First-principles data

dried a-SiO₂ slab with a free OH coverage of 1.4 nm⁻² and strained Si exposed at the surface, C atom (bonded to 3 H and C; one of 3 alike) of intact adsorbed (2,4-dimethylpentadienyl)(ethylcyclopentadienyl)ruthenium, areal coverage of 0.69 per square nanometer by r²SCAN+rVV10 (remark: one small patch, and a learned potential made the glass; the surface is metastable, as it has a lower form) => min. C-H bond distance 1.09 Å, longest C–H bond length 1.10 Å, carbon–carbon bond length 1.50 Å, vertical position with respect to the top non-H surface atom prior to adsorption 0.4 Å
amorphous In-Ga-Zn oxide (In:Ga:Zn = 4:2:3) by r²SCAN (remark: a learned potential made the glass) => population of 4-fold Ga sites as a share of all Ga 70 %, population of 5-fold Ga sites as a share of all Ga 29 %, population of 6-fold Ga sites as a share of all Ga 1 %
GeH₄ on an a-InGaZnO₄ surface with an OH density of 6.9 nm⁻², molecular adsorption, coverage 0.86 nm⁻² by RPBE-D3//r²SCAN+rVV10 (remark: not checked against measurements; one small patch, and a learned potential made the glass; the surface is metastable, as it has a lower form) => Ead (negative values indicate attraction to the surface) -0.35 eV
w-InN with a 180° domain wall on (213̄0), array of kinks spaced 2.5 cells apart on an IDB*, wall moves as the kinks move, +4% equibiaxial strain in the (0001) plane by LDA on r²SCAN+rVV10 geometries (remark: not checked against measurements; one structure has almost no gap) => wall energy 195.5 mJ/m², ΔE‡ for a one-step displacement of the whole domain wall, per wall area 84.4 mJ/m²
clean (0001) surface of ruthenium, surface Ru atom (bonded to 9 Ru, and to C and Al of the adsorbate; 0.1 Å above the adsorbate-free surface's top heavy atom; one of 2 alike) beside intact adsorbed AlEt3, areal coverage of 0.99 per square nanometer by r²SCAN on r²SCAN+rVV10 geometries (remark: partly dissociated, with a bond stretched by over 18%) => net Bader charge of the ruthenium atom in the ground state -0.16 e, final-state Bader charge of Ru, including the core-hole charge -0.41 e
In-Ga-O in the amorphous phase (In:Ga at. ratio 1:1), O atom (bonded to 3 In; 3.00 Å from the defect) at interstitial H (charge +1; as a hydroxyl; nearest metals In at 2.6 Å, In at 2.7 Å, Ga at 2.8 Å, In at 2.8 Å and Ga at 2.9 Å) by HSE06 on r²SCAN geometries (remark: such values missed their lab check; a learned potential made the glass) => C_Q (e²qQ/h) of ¹⁷O 4.43 MHz
substitutional Ti on the Al site at the Σ3 (112)[11̄0] symmetric tilt grain boundary of CsCl-type IrAl, solute coverage of one atom per 0.88 nm² by r²SCAN (remark: not checked against measurements) => Rice-Wang strengthening energy per solute atom (positive = strengthening, negative = embrittling), solute left at its as-cleaved site 0.39 eV, ΔW_sep per unit area, no solute redistribution after cleavage 0.07 J m⁻², surface segregation energy from a substitutional site in bulk IrAl, solute left at its as-cleaved site (negative if bound) 0.09 eV
fluorine adatom on the silicon-terminated CoSi₂(111) surface by RPBE//rev-vdW-DF2 (remark: the same calculation in rev-vdW-DF2 missed its lab check) => adsorption energy, with more negative values meaning stronger binding -4.53 eV, ΔE_form (ref. HF(g) and H₂(g)) -0.85 eV
C₂H₆ adsorbate on a hydroxylated TiO₂(001) anatase surface with a terminal OH coverage of 4.7 per nm², molecular adsorption, coverage 0.78 nm⁻² by HSE06-D3//r²SCAN+rVV10 (remark: not checked against measurements; the real surface's reconstruction is left out) => Ead (negative values indicate attraction to the surface) -0.31 eV
amorphous WO₃ with an OH density of 4.1 nm⁻², as a model of native W oxide, MoO2Cl2 adsorbed on a full inhibitor layer of acetic acid (bound by AcOH + OH* → C2H3O2* + H2O; 3.4 per nm²), 1.46 nm² slab cell, gas phase at 10 Pa by transition-state theory on optB88-vdW//r²SCAN+rVV10 (remark: not checked against measurements; one patch of a glass that a learned potential made; with estimated vibrations) => log10 θ_mol,eq (fractional, non-reactive) at 400 °C -6.9
cubic boron phosphide, point defect Cl_P, net charge +2 e by HSE06 (remark: from a small supercell, whose images affect the defect strongly) => isotropic on-site force constant of Cl 6.4 eV/Å²
single oxygen vacancy near the interface between (100)-oriented orthorhombic Hf₀.₅Zr₀.₅O₂ and the amorphous SiO₂ beneath it, within a-SiO₂, 4.6 Å beyond interface 2, first shell of 2 Si by HSE06 (remark: one site in one model) => total spin magnetic moment (q = +2) 0.00 Bohr magnetons, shortest Si–Si internuclear distance across the vacancy with defect charge q = +2 5.26 Å
bare Co(0001), ordered monolayer of the thiol C4H10S (R-SH → RS* + ½ H2, R = butyl), 3.81 molecules per nm², 1 per cell by r²SCAN+rVV10 on rev-vdW-DF2 geometries (remark: this kind of calculation missed its lab check; such changes were mostly too negative) => Φ_coated − Φ_uncoated -2.00 eV
monoclinic zirconium dioxide (No. 14), point defect Ge_Zr, total magnetic moment 1 μB for q = -1 and 0 μB for q = -2 by r²SCAN (remark: one charge is never the lowest (negative U); such values missed their lab check) => lattice relaxation energy in charge state -1, starting from the relaxed structure of charge state -2 1.05 eV, Huang–Rhys factor S for relaxation in charge state -1 from the geometry of charge state -2 20, effective harmonic phonon energy of the q = -1 potential energy curve in the -1/-2 configuration coordinate diagram 47 meV, lattice relaxation energy in charge state -2, starting from the relaxed structure of charge state -1 0.98 eV, Huang–Rhys factor S for relaxation in charge state -2 from the geometry of charge state -1 20, effective harmonic phonon energy of the q = -2 potential energy curve in the -1/-2 configuration coordinate diagram 43 meV
reaction Ti(N(CH3)2)4* → Ti(CH3NCH2)(N(CH3)2)3* + H* on Si-terminated C54-TiSi2(111) precovered with 8.8 Si per nm², periodic surface cell of 1.82 square nanometres by rev-vdW-DF2 (remark: this method missed its lab check on clean surfaces' barriers; the barrier may be far too high, as the path may not begin at the reactant's lowest pose; the search may have missed a lower arrangement of the layer; the clean surface was searched harder than the layer; it binds differently on the clean surface) => transition-state destabilisation relative to the clean surface, both energies referenced to the gas (positive = less stable) 0.18 eV
gas-phase dissociative ionization e⁻ + SiBr(NMe2) → Si(NMe2) + Br⁺ + 2 e⁻ by ωB97M-V//ωB97X-D3(BJ) (remark: not checked against measurements) => thermodynamic threshold energy at 0 K 15.54 eV